Computed values

| Formula | Case | Theory | Remark | Result |
|---|---|---|---|---|
| Si(111) surface with each topmost Si atom bonded to one H atom | etch step (*Si)3Si• + F2(g) → (*Si)3SiF + F(g) (the dangling bond taking F from F2), simulation cell of 1.15 nm² | r²SCAN+rVV10 | its k-points omit Γ, so the gap may be too wide | theoretical electronic band gap of the thin slab prior to the step, with surface states included 1.10 eV |
| amorphous Si3N4 with 4.3 NH2 and 4.3 NH per nm² | etch step (*N)3Si(NH2) + H2O(g) → (*N)3Si(OH) + NH3(g) (H2O replacing NH2), at the Si that starts bonded to N at 1.73, N at 1.73, N at 1.79 and N at 1.79 Å, whose 1.73 Å bond breaks, 1.16 nm² cell | HSE06-D3(BJ)//r²SCAN+rVV10 | one patch of a glass that a learned potential made; one site of one small amorphous model; the surface is metastable, as it has a lower form | theoretical electronic band gap of the thin slab prior to the step, with surface states included 4.34 eV; vacuum-aligned HOMO level of the starting slab -5.17 eV; slab LUMO energy vs. vacuum before the reaction step -0.83 eV |
| α-cristobalite SiO2(101) with 4.9 single silanols per nm² | etch step (*O)3SiF + NH3(g) → (*O)2SiF(NH2) + *OH (NH3 breaking the Si-O back bond), 1.63 nm² cell | HSE06-D3(BJ)//r²SCAN+rVV10 | - | theoretical electronic band gap of the thin slab prior to the step, with surface states included 7.75 eV; vacuum-aligned HOMO level of the starting slab -9.15 eV; slab LUMO energy vs. vacuum before the reaction step -1.40 eV; theoretical thin-slab band gap including surface states with the products adsorbed 6.91 eV |
| Ge(111), with one F on each top Ge atom | etch step (*Ge)3GeF + HF(g) → (*Ge)2GeF2 + *GeH (HF breaking the Ge-Ge back bond), 1.25 nm² cell | HSE06-D3(BJ)//r²SCAN+rVV10 | its k-points omit Γ, so the gap may be too wide | theoretical E_g of the thin slab at the TS, surface states included 1.73 eV; theoretical thin-slab band gap including surface states with the products adsorbed 1.73 eV |
| amorphous Al2O3 surface with 7.2 fluorine atoms per square nanometer | etch step *AlF + HCl(g) → *AlF-Cl + H (on 1 O) (HCl splitting its H-Cl bond), at a site with one Al that starts bonded to F at 1.78, O at 1.80, O at 1.88, O at 1.88 and O at 1.88 Å, 1.11 nm² cell | HSE06-D3(BJ)//r²SCAN+rVV10 | one patch of a glass that a learned potential made; one site of one small amorphous model; the surface is metastable, as it has a lower form | theoretical electronic band gap of the thin slab prior to the step, with surface states included 5.53 eV; vacuum-aligned HOMO level of the starting slab -9.28 eV; slab LUMO energy vs. vacuum before the reaction step -3.74 eV; theoretical E_g of the thin slab at the TS, surface states included 5.57 eV |
| (100)-oriented Si0.5Ge0.5 with a 2×1 surface whose dimer atoms each carry one Cl | etch step (*Ge)SiCl3 + *Ge-Cl → *Ge-*Ge + SiCl4(g), where the two that stay were already bonded before the step (SiCl4 leaving, with a neighbour's Cl; once the site has reacted with 2 HCl), scission of the 2.43 Å bond at the Si with starting bonds Si-Cl 2.03, 2.03, 2.04 Å and Si-Ge 2.43 Å, in-plane cell area 1.22 nm² | r²SCAN+rVV10 | includes the strain of a crowded layer; its k-points omit Γ, so the gap may be too wide; may include the relief of strain in an etched pit; one random arrangement of the alloy | theoretical gap between the highest occupied and lowest unoccupied levels of the thin slab, surface states included, after the step and loss of any gaseous product 0.78 eV |
| hydrogen-terminated 4H-SiC(0001) surface | neutral O atom on C's site, in-plane supercell area of 0.98 nm² | HSE06-D3(BJ)//r²SCAN+rVV10 | includes a rearrangement of the surface; its k-points omit Γ, so the gap may be too wide | theoretical gap of the thin slab with its surface states (with O in the sixth atomic layer) 1.26 eV; highest occupied level of the slab (with O in the sixth atomic layer, relative to vacuum) -4.18 eV; lowest unoccupied level of the slab (with O in the sixth atomic layer, relative to vacuum) -2.92 eV |
| H-terminated 4H-SiC(0001) (one H per surface Si atom) | etch step (*C)3SiH + H2O(g) → (*C)3Si(OH) + H2(g) (H2O replacing H), simulation cell of 0.98 nm² | HSE06-D3(BJ)//r²SCAN+rVV10 | on the hexagonally stacked one of this polytype's two terraces | theoretical electronic band gap of the thin slab prior to the step, with surface states included 3.44 eV; vacuum-aligned HOMO level of the starting slab -6.51 eV; slab LUMO energy vs. vacuum before the reaction step -3.07 eV; theoretical E_g of the thin slab at the TS, surface states included 3.41 eV; theoretical gap between the highest occupied and lowest unoccupied levels of the thin slab, surface states included, after the step and loss of any gaseous product 3.42 eV; highest occupied energy level of the slab relative to vacuum after the reaction step and removal of any gaseous product -6.41 eV |